DFT results

At the LC-ωPBE-D3(BJ)/SMD//B3LYP-D4 level, the aqueous reaction HF + SiH(SiH3)(OSiH3)2 → SiF(SiH3)(OSiH3)2 + H2 (undissociated molecules at 1 mol/L in pure water, no explicit solvent) (remark: checked against only a few measurements; the continuum hydrates HF too weakly) shows a reaction Gibbs energy ΔrG at 25 °C of -121.0 kJ mol⁻¹.

At the ωB97M-V/SMD//B3LYP-D4 level, the solution-phase reaction HF + GeH(OH)(SiH3)2 → GeHF(OH)(SiH3) + SiH4 (solvent: water) (1 mol dm⁻³ in pure water, undissociated forms, no explicit solvent) (remark: checked against only a few measurements; the continuum hydrates HF too weakly) shows a reaction Gibbs energy ΔrG at 25 °C of -66.9 kJ mol⁻¹ and an electronic reaction energy of -56.7 kJ mol⁻¹.

According to PBE0-D3(BJ)/SMD//B3LYP-D4, the aqueous reaction H3PO4 + Zn(OH)(OZn(OH)(H2O)2)(H2O)2 → Zn(OH)(OP(O)(OH)2)(H2O)2 + Zn(OH)2(H2O)2 (1 mol dm⁻³ in pure water, undissociated forms, no explicit solvent) (remark: checked against only a few measurements) has a reaction Gibbs energy ΔrG at 25 °C of -16.3 kJ mol⁻¹.

According to PBE0-D3(BJ)/SMD//B3LYP-D4, the aqueous H2O + Si(OH)3(OIn(OH)2(H2O)) reaction that gives Si(OH)4 + In(OH)3(H2O) (1 mol dm⁻³ in pure water, undissociated forms, no explicit solvent) (remark: checked against only a few measurements) has a reaction Gibbs energy ΔrG at 25 °C of 12.9 kJ mol⁻¹.

At the DLPNO-CCSD(T)/CBS//B3LYP-D4 plus ωB97M-V/SMD solvation level, the solution-phase reaction H2O2 + Si(OH)2(GeH3)2 → Si(OH)2(OOH)(GeH3) + GeH4 (solvent: water) (1 mol dm⁻³ in pure water, undissociated forms, no explicit solvent) (remark: checked against only a few measurements) shows a reaction Gibbs energy ΔrG at 25 °C of -83.8 kJ mol⁻¹.

At the PBE0-D3(BJ)/SMD//B3LYP-D4 level, the solution-phase reaction CH3C(O)OOH + Si(OH)(AsH2)(SiH3)2 → CH3COOH + Si(OH)(AsH2)(SiH3)(OSiH3) (solvent: water) (1 mol dm⁻³ in pure water, undissociated forms, no explicit solvent) (remark: checked against only a few measurements) shows a reaction Gibbs energy ΔrG at 25 °C of -495.9 kJ mol⁻¹.

According to r2SCAN-D4/SMD//B3LYP-D4, the solution-phase reaction Si(OH)2(NH2)2 + H2O → NH3 + Si(OH)3(NH2) (solvent: water) (1 mol dm⁻³ in pure water, undissociated forms, no explicit solvent) (remark: checked against only a few measurements) has a reaction Gibbs energy ΔrG at 25 °C of -50.4 kJ mol⁻¹.

According to ωB97M-V/C-PCM//B3LYP-D4, the aqueous reaction Si(OH)(NH2)(SiH3)2 + H2O → Si(OH)2(NH2)(SiH3) + SiH4 (undissociated molecules at 1 mol/L in pure water, no explicit solvent) (remark: checked against only a few measurements) has a reaction Gibbs energy ΔrG at 25 °C of -125.4 kJ mol⁻¹.

At the ωB97M-V/SMD//B3LYP-D4 level, the aqueous reaction [BF4]⁻ + H2O → HF + [BF3(OH)]⁻ (1 mol dm⁻³ in pure water, undissociated forms, no explicit solvent) (remark: ωB97M-V favors borates' fluorination far too much, to judge by measurements; the continuum hydrates HF too weakly) shows a reaction Gibbs energy ΔrG at 25 °C of 49.3 kJ mol⁻¹ and an electronic reaction energy of 57.1 kJ mol⁻¹.

According to r2SCAN-D4/SMD//B3LYP-D4, the aqueous NH2OH + Sn(OH)3(OSn(OH)3) reaction that gives Sn(OH)3(ONH2) + Sn(OH)4 (1 mol dm⁻³ in pure water, undissociated forms, no explicit solvent) (remark: checked against only a few measurements) has a reaction Gibbs energy ΔrG at 25 °C of 5.3 kJ mol⁻¹.

According to ωB97M-V/C-PCM//B3LYP-D4, the aqueous reaction Si(CH3)3(OSiH3) + HCl → SiCl(CH3)3 + SiH3(OH) (undissociated molecules at 1 mol/L in pure water, no explicit solvent) (remark: checked against only a few measurements) has a reaction Gibbs energy ΔrG at 25 °C of -0.4 kJ mol⁻¹.

According to DLPNO-CCSD(T)/CBS//B3LYP-D4 plus ωB97M-V/SMD solvation, the aqueous reaction H3PO4 + Si(OH)(SiH3)3 → H2O + Si(SiH3)3(OP(O)(OH)2) (undissociated molecules at 1 mol/L in pure water, no explicit solvent) (remark: checked against only a few measurements) has a reaction Gibbs energy ΔrG at 25 °C of -1.4 kJ mol⁻¹.